DFT results

Q: What does transition-state theory on HSE06-D3(BJ)//r2SCAN+rVV10 give for the reaction OH* + phenol → OPh* + H2O (surface group's replacement) on (101) surface of α-cristobalite SiO₂ with 4.9 Q³ silanols per nm² (periodic cell with a 1.63 nm² cross section) (remark: not checked against measurements)?
A: The log10(k/s⁻¹) from the adsorbed state at 400 °C is 0.9.

Task: estimate the transition-state theory on HSE06-D3(BJ)//r2SCAN+rVV10 result for the reaction Ga(CH3)2* + H* → GaCH3* + CH4(g) (elimination from an adsorbed fragment; the group's CH3 leaves with the other site's H, and its Ga atom bonds to that site) at the two atoms of one dimer (Si-Ga(CH3)2 and Si-H) on otherwise H-covered Si(001)-2×1 (2.36 nm² cell) (remark: not checked against measurements).
Answer: base-10 logarithm of the rate constant in s⁻¹ for crossing the activation barrier at 400 °C -2.1, base-10 logarithm of the rate constant in s⁻¹ for crossing the activation barrier at 600 °C 1.3, base-10 logarithm of the rate constant in s⁻¹ for crossing the activation barrier at 800 °C 3.4 and base-10 logarithm of the rate constant in s⁻¹ for crossing the activation barrier at 1000 °C 4.9